First-principles data

r²SCAN+rVV10 run on melt-quenched amorphous Ge16Ag13Te71 (remark: a learned potential made the glass; this method failed its lab check; its conductivities tend to be low) finished: Allen-Feldman thermal conductivity (600 K) = 0.153 W/(m K)
r²SCAN+rVV10 run on melt-quenched amorphous 45.4HfO2-25.9TiO2-20.5SiO2-8.1Al2O3 (mol%) (remark: a learned potential made the glass; this method failed its lab check; its conductivities tend to be low) finished: Allen-Feldman thermal conductivity (600 K) = 0.973 W/(m K)
r²SCAN+rVV10 run on melt-quenched amorphous 71HfO2-21.9Ta2O5-7.1Y2O3 (mol%) (remark: a learned potential made the glass; this method failed its lab check; its conductivities tend to be low) finished: Allen-Feldman thermal conductivity (600 K) = 0.959 W/(m K)
r²SCAN+rVV10 run on melt-quenched amorphous 79.6SiO2-15.7ZrO2-4.7Al2O3 (mol%) (remark: a learned potential made the glass; the cells have voids; this method failed its lab check; its conductivities tend to be low) finished: Allen-Feldman thermal conductivity (100 K) = 0.406 W/(m K), Allen-Feldman thermal conductivity (150 K) = 0.554 W/(m K), Allen-Feldman thermal conductivity (200 K) = 0.655 W/(m K), Allen-Feldman thermal conductivity (250 K) = 0.728 W/(m K), Allen-Feldman thermal conductivity (400 K) = 0.861 W/(m K), Allen-Feldman thermal conductivity (500 K) = 0.910 W/(m K)
r²SCAN+rVV10 run on melt-quenched amorphous 52.5SiO2-25Al2O3-22.5ZrO2 (mol%) (remark: a learned potential made the glass; this method failed its lab check; its conductivities tend to be low) finished: Allen-Feldman thermal conductivity (600 K) = 1.07 W/(m K)
r²SCAN+rVV10 run on melt-quenched amorphous C51H49 (1.626 g/cm3) (remark: a learned potential made the glass; this method failed its lab check; its conductivities tend to be low) finished: Allen-Feldman thermal conductivity (600 K) = 1.10 W/(m K)
r²SCAN+rVV10 run on melt-quenched amorphous 66.7SiO2-25.8GeO2-7.5B2O3 (mol%) (remark: a learned potential made the glass; this method failed its lab check; its conductivities tend to be low) finished: Allen-Feldman thermal conductivity (100 K) = 0.396 W/(m K), Allen-Feldman thermal conductivity (150 K) = 0.522 W/(m K), Allen-Feldman thermal conductivity (200 K) = 0.604 W/(m K), Allen-Feldman thermal conductivity (250 K) = 0.662 W/(m K), Allen-Feldman thermal conductivity (400 K) = 0.765 W/(m K), Allen-Feldman thermal conductivity (500 K) = 0.804 W/(m K)
r²SCAN+rVV10 run on amorphous As30Ge20Sn15Te35 (remark: a learned potential made the glass; this method failed its lab check; its conductivities tend to be low) finished: Allen-Feldman thermal conductivity (600 K) = 0.158 W/(m K)
r²SCAN+rVV10 run on melt-quenched amorphous In11Sn7Se82 (remark: a learned potential made the glass; this method failed its lab check; its conductivities tend to be low) finished: Allen-Feldman thermal conductivity (100 K) = 0.131 W/(m K), Allen-Feldman thermal conductivity (150 K) = 0.137 W/(m K), Allen-Feldman thermal conductivity (200 K) = 0.140 W/(m K), Allen-Feldman thermal conductivity (250 K) = 0.141 W/(m K), Allen-Feldman thermal conductivity (400 K) = 0.142 W/(m K), Allen-Feldman thermal conductivity (500 K) = 0.143 W/(m K)
r²SCAN+rVV10 run on melt-quenched amorphous 58.3SiO2-37.5MgO-4.2Al2O3 (mol%) (remark: a learned potential made the glass; this method failed its lab check; its conductivities tend to be low) finished: Allen-Feldman thermal conductivity (100 K) = 0.474 W/(m K), Allen-Feldman thermal conductivity (150 K) = 0.684 W/(m K), Allen-Feldman thermal conductivity (200 K) = 0.829 W/(m K), Allen-Feldman thermal conductivity (250 K) = 0.931 W/(m K), Allen-Feldman thermal conductivity (400 K) = 1.10 W/(m K), Allen-Feldman thermal conductivity (500 K) = 1.16 W/(m K)
r²SCAN+rVV10 run on amorphous Sn63Ga27W10 oxide (remark: a learned potential made the glass; this method failed its lab check; its conductivities tend to be low) finished: Allen-Feldman thermal conductivity (100 K) = 0.414 W/(m K), Allen-Feldman thermal conductivity (150 K) = 0.556 W/(m K), Allen-Feldman thermal conductivity (200 K) = 0.654 W/(m K), Allen-Feldman thermal conductivity (250 K) = 0.723 W/(m K), Allen-Feldman thermal conductivity (400 K) = 0.833 W/(m K), Allen-Feldman thermal conductivity (500 K) = 0.867 W/(m K)
r²SCAN+rVV10 run on amorphous As50Sb10Sn10Te30 (remark: a learned potential made the glass; this method failed its lab check; its conductivities tend to be low) finished: Allen-Feldman thermal conductivity (100 K) = 0.144 W/(m K), Allen-Feldman thermal conductivity (150 K) = 0.150 W/(m K), Allen-Feldman thermal conductivity (200 K) = 0.153 W/(m K), Allen-Feldman thermal conductivity (250 K) = 0.154 W/(m K), Allen-Feldman thermal conductivity (400 K) = 0.155 W/(m K), Allen-Feldman thermal conductivity (500 K) = 0.156 W/(m K)